Simulation summary

We ran G0W0 from r²SCAN + r²SCAN relaxation energies on P on Al's site in InAl3As4 (P-43m) (an ordered alloy) (remark: a charge may not be stable; not converged with the cell's size; not checked against measurements) and found that its ε(2−/−) − Ev is 2.27 eV.
When an extra Ni atom in PSG with P:Si = 1:8 (average of the lowest-energy sites of the cells) is calculated with r²SCAN+rVV10 on r²SCAN geometries (remark: not checked against measurements; the glass is a bond-switching model), the ε(+/2+) − Ev is 1.58 eV, the ε(0/+) − Ev is 3.34 eV and the ε(−/0) − Ev is 3.97 eV.
We ran DD-RSH-CAM on Zr-site Y (Y_Zr) in ordered Hf0.5Zr0.5O2 (P-1) (atomically ordered alloy) (remark: this method missed its lab check) and found that its ε(−/+) − Ev is 1.58 eV and its Ec − ε(−/+) is 4.95 eV.
We ran DD-RSH-CAM on Au on Mg's site in MgZnO2 (Pmc21) (an ordered alloy) (remark: spin-orbit coupling matters here, and is left out; less sure for a partly filled d or f shell; the host's gap may be too wide; this method missed its lab check) and found that its ε(0/+) − Ev is 2.42 eV, its Ec − ε(0/+) is 3.31 eV, its ε(−/0) − Ev is 3.28 eV and its Ec − ε(−/0) is 2.46 eV.